| Formula | Space group | System | Theory | Result | measured |
|---|---|---|---|---|---|
| monoclinic Zn2SiF8 | C2/m | S_F defect (2-fold site), 1/24 substitution | PBEsol | substitution energy 5.2 eV | - |
| moissanite-6H (SiC) | - | Mn_Si defect (site 3 of 3), 1/24 substitution | HSE06 | calculated largest energy gap near the Fermi level 0.469 eV; total spin moment per cell 3 μB; maximum site-projected spin moment 2.998 μB | undoped SiC (6H, P63mc): band gap 3.0 eV (300 K, indirect) |